DFT results

When Se-doped type-A NiSi2/Si(111) interface (Se on Si site) (1.95×10¹⁴ cm⁻²) is calculated with HSE06 hybrid DFT (remark: a lone dopant may differ; an idealized interface; the same calculation in r2SCAN failed its lab check), the n-type SBH is 0.33 eV and the Schottky barrier height for holes is 0.82 eV.

We ran r2SCAN with hybrid band edges on an amorphous Al0.5Si0.5O0.7N0.7/silicon gate stack (remark: a learned potential made the glass; this method failed its lab check) and found that its ΔEc (Al0.5Si0.5O0.7N0.7 minus Si) is 1.445 eV and its ΔEv (barrier for holes from Si into Al0.5Si0.5O0.7N0.7) is 3.295 eV.

When Be on AlSb(110) is calculated with r2SCAN with HSE06 band edges (remark: this method failed a lab check: a barrier's change between two contacts on one III–V crystal; this method failed a lab check: a barrier's change between two nitrides or other such compounds on Si or Ge), the n-type Schottky barrier is 0.75 eV and the p-type Schottky barrier is 0.82 eV.

When I41/amd Zr9S2(110) on Fm-3m CaF2(110) is calculated with r2SCAN+rVV10 with HSE06 band edges (remark: this method failed a lab check: a barrier's change between two metals on one substrate), the n-type Schottky barrier is 2.10 eV and the p-type Schottky barrier is 7.39 eV.

When scheelite-type YLF(101) covered by CuZn(110) is calculated with r2SCAN+rVV10 with HSE06 band edges, the n-type Schottky barrier is 4.09 eV.

We ran r2SCAN with HSE06 band edges on a trivanadium silicide contact to germanium(001) and found that its n-type Schottky barrier is 0.64 eV and its p-type Schottky barrier is 0.01 eV.

We ran r2SCAN+rVV10 with HSE06 band edges on a SrMg(100)/CZTSe(100) Schottky contact (remark: this method failed a lab check: a barrier's change between two metals on one substrate) and found that its n-type Schottky barrier is 0.18 eV and its p-type Schottky barrier is 0.58 eV.

We ran r2SCAN+rVV10 with HSE06 band edges on monolayer WSSe (S side down) on ZrSiSe (remark: this method failed a lab check: a barrier's change between two contacts, against spectra) and found that its n-type Schottky barrier is 0.942 eV and its p-type Schottky barrier is 0.988 eV.

When C2/c Cu6Sn5(110) on P41212 SiO2(101) is calculated with r2SCAN+rVV10 with HSE06 band edges (remark: this method failed a lab check: a barrier's change between two metals on one substrate), the n-type Schottky barrier is 3.39 eV and the p-type Schottky barrier is 4.16 eV.

When a zirconium disilicide (001)/neodymium niobate (010) Schottky contact is calculated with r2SCAN+rVV10 with HSE06 band edges (remark: this method failed a lab check: a barrier's change between two metals on one substrate; 4f levels left out), the n-type Schottky barrier is 0.62 eV and the p-type Schottky barrier is 4.56 eV.

We ran r2SCAN+rVV10 with HSE06 band edges on a tetrairon nitride (100)/Y2MoO6(100) Schottky contact (remark: this method failed a lab check: a barrier's change between two metals on one substrate) and found that its n-type Schottky barrier is 0.44 eV and its p-type Schottky barrier is 2.90 eV.

We ran r2SCAN+rVV10 with HSE06 band edges on a praseodymium dihydride (111)/silver chloride (111) Schottky contact (remark: this method failed a lab check: a barrier's change between two metals on one substrate; 4f levels left out) and found that its n-type Schottky barrier is -0.15 eV and its p-type Schottky barrier is 2.51 eV.